Computed values

Crystal & Space group & Case & Functional & Remark & Result & measured \\
\hline
tetragonal Co$_5$AlCu & I4mm, #107 & - & PET-OMat-S (machine-learned potential) & - & bulk elastic modulus 171 GPa & - \\
Rb2Ag2ZrSe4 & C222 & at 4 GPa & DFT-PBEsol & - & cell volume per atom 25.8 A^3/atom & - \\
rhombohedral Ta$_2$Mo$_5$ & R-3m, #166 & - & DFT-r2SCAN & - & cell volume per atom 16.3 A^3/atom & - \\
cubic ZrCo$_2$ & Fd-3m, #227 & - & DFT-PBEsol & - & mass per unit volume 8.823 g/cm³; mean nearest-neighbor separation 2.543 Å; length of lattice vector a 6.803 Å; mean distance between the zirconium site and the 16 closest atoms 2.852 Å & density 8.46 g/cm³, a = 6.951 Å (MgCu2 type (C15)) \\
Zn2SSe & Pmmn & - & DFT (LDA) & doubtful & density of states within about 0.2 eV of the Fermi energy 0.273 states/eV per atom & - \\
Nb4TiC5 & R-3m & - & PET-OMat-S (machine-learned potential) & - & cell volume per atom 11.2 A^3/atom & - \\
monoclinic TiVPtS$_6$ & Cm, #8 & -1% (010) biaxial strain & r2SCAN+D3(BJ) & - & largest Ti–ligand distance in the first coordination shell 2.507 Å; lattice strain Δd/d$_0$ of the (010) planes 0.303 % & - \\
rhombohedral Mg$_2$Cd$_5$Se$_2$Te$_5$ & R3m, #160 & - & PET-OMat-S (machine-learned potential) & - & wavenumber of the lowest-lying optical phonon at the Brillouin zone centre (negative if imaginary) 17.82 1/cm & - \\
trigonal CaSbAsO$_6$ & P312, #149 & - & DFT-r2SCAN & - & mass per unit volume 4.918 g/cm³; mean nearest-neighbor separation 1.924 Å; length of lattice vector a 5.059 Å; c-axis length 5.068 Å; mean distance between the calcium site and the 6 closest atoms 2.395 Å & - \\
Sr2La2NiW2O12 & R-3m & - & DFT-PBEsol & - & cell volume per atom 12.3 A^3/atom & - \\
orthorhombic TaTiCo$_2$ & Pmmm, #47 & P4/mmm ordering & PBEsol+DMFT & - & maximum long-time d-shell magnetic moment in the paramagnetic phase 0.476 μ_B; maximum short-time (τ = 0) d-shell moment 1.616 μ_B; ratio of the quasiparticle effective mass to the band mass 1.633 & - \\
trigonal HfNbPtS$_6$ & P3m1, #156 & under uniaxial strain of -1% in the [11-20] direction & r2SCAN+D3(BJ) & - & length of lattice vector a 3.511 Å; c-axis length 17.01 Å; mass per unit volume 6.064 g/cm³; mean nearest-neighbor separation 2.459 Å; shortest Hf–neighbor distance in the first coordination shell 2.505 Å; largest Hf–ligand distance in the first coordination shell 2.514 Å & - \\
cubic Cu$_4$Al & P2$_1$3, #198 & +2% (110) biaxial strain & DFT-PBEsol & - & E(ε) − E(0) 6.333 meV/atom; avg. in-plane stress (+ = tension) 4.121 GPa & - \\
Ca6SO2F6 & P-31m & - & SevenNet-l3i5+D3(BJ) (machine-learned potential) & without LO-TO splitting & maximum zone-center phonon frequency (no LO-TO splitting) 398 1/cm & - \\
tetragonal AgIn$_4$AlSe$_8$ & P-42m, #111 & - & PBEsol+D3(BJ) & - & directional harmonic mean hole mass ⟨1/m$_h$*⟩⁻¹ 0.990 m_e & - \\
B8 MgTe & - & - & DFT-HSE06 & - & electron effective mass m* 0.27 m_e & - \\